First-principles data

Within DFT-HSE06, the (100) C₂H₄CuN₈O₂ surface (P1̄, triclinic) (terminated by H over 2 N, from the bulk band edges) is found to have an ionisation energy of 8.4 eV.

Within DFT-HSE06, the (110) surface of LuMoO4 (C2/c) (ending in LuO over O, from the bulk band edges) is found to have an ionisation energy of 3.9 eV.

the (101̄1) InGaO₃ II surface (terminated by a half layer of In over 2 O, from the bulk band edges) was studied in DFT-r2SCAN, where its ionisation energy equals 6.2 eV.

Within r2SCAN+rVV10, the (001) Sn₂Te₅ surface (C2/m, monoclinic) (terminated by a half layer of Te over Te and Sn, from the bulk band edges) is found to have an ionisation energy of 4.7 eV.

Within DFT-r2SCAN, the (10-10) surface of La3FeGaS7 (P63) (ending in half a plane of Fe over 2 S, from the bulk band edges) is found to have an ionisation energy of 4.7 eV.

Within DFT-r2SCAN, the (110) surface of In7GeIrO8 (F-43m) (ending in half a plane of In4O2 over O, from the bulk band edges) is found to have an ionisation energy of 4.9 eV.

Within r2SCAN+rVV10, the (110) AgHg₂InS₄ surface (I4̄2m, tetragonal) (terminated by AgInS₂ over Hg₂S₂, from the bulk band edges) is found to have an ionisation energy of 5.7 eV.

the (110) Ba₃Zn₅In₂O₁₁ surface (F4̄3m, cubic) (terminated by ZnO₂ (out of Zn₃InO₆) over 2 Ba, O, Zn₂InO₄ (out of Zn₃InO₆) and Ba₂Zn₄In₂O₈, from the bulk band edges) was studied in DFT-r2SCAN, where its ionisation energy equals 5.3 eV.

the (001) RbCrI₃ surface (C2/c, monoclinic) (terminated by Rb over 2 I, from the bulk band edges) was studied in r2SCAN+U+rVV10, where its ionisation energy equals 4.8 eV.

Within DFT-HSE06, the (100) BaSn₂O₂(OH)₂ surface (P2₁/m, monoclinic) (terminated by O over H, from the bulk band edges) is found to have an ionisation energy of 5.7 eV.

the (100) ordered InAs₀.₇₅P₀.₂₅ surface (P4̄3m, cubic) (terminated by a half layer of As over 2 In, from the bulk band edges) was studied in DFT-HSE06, where its ionisation energy equals 5.3 eV.

Within DFT-HSE06, the (110) Sc₂GeO₅ surface (C2/c, monoclinic) (terminated by O over Ge, from the bulk band edges) is found to have an ionisation energy of 8.7 eV.

the (110) Ba₃BiRuIrO₉ surface (Cc, monoclinic) (terminated by BaBi₁.₅ (out of Ba₂Bi₂) over O, 2 O and 2 O, from the bulk band edges) was studied in DFT-HSE06, where its ionisation energy equals 3.6 eV.

the (100) NaH₂AsO₄·H₂O surface (P2₁/m, monoclinic) (terminated by a half layer of Na over 2 O, from the bulk band edges) was studied in r2SCAN+rVV10, where its ionisation energy equals 6.7 eV.

Within DFT-r2SCAN, the (110) surface of Cu2CdSiTeS3 (Cm) (ending in half a plane of Cd over S, from the bulk band edges) is found to have an ionisation energy of 5.2 eV.

the (011) Ba₃TaAs₃O surface (Pnma, orthorhombic) (terminated by BaAs over BaAs and TaO, from the bulk band edges) was studied in r2SCAN+rVV10, where its ionisation energy equals 3.6 eV.